{"formula": "Sc₃Ni₂In₃", "sg": "P6̄2m", "xc": "r2SCAN", "remark": "metallic, and in good metals electrons carry most of the heat", "electronic part of the thermal conductivity at 300 K derived from the electrical resistivity via the W–F law [W m⁻¹ K⁻¹]": 22, "ratio of bulk to shear moduli (K/G)": 1.96, "speed of sound (longitudinal) [km/s]": 4.88, "sound velocity v_T (shear mode) [km/s]": 2.69, "average sound velocity [km/s]": 3.00, "Debye temp. [K]": 335, "lower limit of lattice thermal conductivity [W m⁻¹ K⁻¹]": 0.80}